Rb2KRhCl6 (P-3m1), (10-10) surface, 12.1 Å film by rev-vdW-DF2 => theoretical smallest valence-to-conduction band gap at the same k-point 1.717 eV
Pt8Cu (I4/mmm) by PBEsol => elastic stiffness c33 357.2 GPa, elastic stiffness c44 108.0 GPa, ν_H 0.358
MnCu2In (Fm-3m), (110) surface, 8.6 Å thin film by LDA => DOS near E_F (about ±0.2 eV) 0.538 states/eV per atom, highest spin moment of any atom 3.862 μB
HfSn2Se6 (P-31m), sheet, thickness of 3 layers by rev-vdW-DF2 (remark: doubtful: two programs disagree under rev-vdW-DF2) => energy of cleavage 0.32 J m-2
In4Ga2N5As (P1), gallium-site silicon (SiGa) (4-fold site), site fraction 1/4 by HSEsol => DOS near E_F (about ±0.4 eV) 0.080 states/eV per atom
SrIrIn6 (Pmma) by PBEsol => DOS near E_F (about ±0.4 eV) 0.324 states/eV per atom
YScAl4 (F-43m), scandium-site zirconium (ZrSc), site fraction 1/8 by vdW-DF3-opt1 (remark: doubtful: it includes the strain energy of another functional's geometry) => ΔE_sub -0.12 eV
Sc8AsPBi6 (Immm) by PET-MAD-S 1.6 (machine-learned potential) => bulk elastic modulus 63 GPa
Y2PTe (R-3m), As substituting for P, 25% As by PBEsol => DOS near E_F (about ±0.4 eV) 0.345 states/eV per atom
ScCr2Te4 (C2/m), (001) surface, 6.1 Å thin film by PBEsol => surface energy per unit area 0.78 J m-2
YMoN3 (P21/m) by HSE06 => theoretical bandgap 2.28 eV
Au2CuZn4 (R-3m), (0001) surface, 6.8 Å thin film by HSEsol (remark: doubtful) => WF 3.92 eV